First-principles data

compound, space group, case, functional, remark, substitutional energy [eV]
Al2GaInSb4, No. 1, "Sn atom occupying an Al lattice site (Sn_Al) (site 2 of 2), 1 out of 8", r2SCAN meta-GGA, doubtful: it includes the strain energy of another functional's geometry, 1.1
CdPbI4, No. 166, "In atom occupying a Pb lattice site (In_Pb), 1 out of 4", r2SCAN+rVV10, doubtful: it includes the strain energy of another functional's geometry, 0.8
marcasite-type RuSb2, Pnnm, "Cu substituting for Ru, 1 in 8", r2SCAN meta-GGA, doubtful: it includes the strain energy of another functional's geometry, 1.4
Al5P4As, No. 160, "S atom occupying a P lattice site (S_P) (site 1 of 4), 1 out of 12", r2SCAN meta-GGA, doubtful: it includes the strain energy of another functional's geometry, 0.6
cubic GaN, -, "Sn atom occupying a Ga lattice site (Sn_Ga), 1 out of 16", WC, doubtful, 2.3
AcH2, No. 225, "N atom occupying a H lattice site (N_H), 1 out of 32", r2SCAN+D3(BJ)-ATM, -, -1.1
zinc-blende CdSe, F-43m, "Cu substituting for Cd, 1 in 16", DFT (PBE), doubtful: it includes the strain energy of another functional's geometry, 1.8
GaCuSe2, No. 156, "Sn atom occupying a Ga lattice site (Sn_Ga), 1 out of 9", PET-OMat-S (machine-learned potential), -, 0.8
GeSi7, No. 38, "As atom occupying a Ge lattice site (As_Ge), 1 out of 4", DFT (PBEsol), doubtful, 0.3
CuAu-ordered Ga2AsSb, P-4m2, "Te substituting for Sb, 1 in 8", r2SCAN meta-GGA, doubtful, 0.4
tetragonal BaO2, No. 139, "Na atom occupying a Ba lattice site (Na_Ba), 1 out of 8", r2SCAN+D3(BJ), doubtful: it includes the strain energy of another functional's geometry, 4.5
ZrNBr, -, "P atom occupying a N lattice site (P_N) in a sheet, 1 out of 8", PET-OMat-S (machine-learned potential), -, 3.0
Ga3InCu4O8, No. 10, "Sn atom occupying a Ga lattice site (Sn_Ga) (site 1 of 3), 1 out of 6", r2SCAN meta-GGA, -, 2.3
ZrBeSi, P63/mmc, "In substituting for Si, 1 in 8", DFT-LDA, doubtful: it includes the strain energy of another functional's geometry, 2.2
ZrNCl, -, "Se substituting for Cl in a sheet, 1 in 8", DFT (PBEsol), -, 3.0
GaAs, No. 156, "Ge atom occupying a Ga lattice site (Ge_Ga), 1 out of 18", PET-OMat-S (machine-learned potential), -, 0.9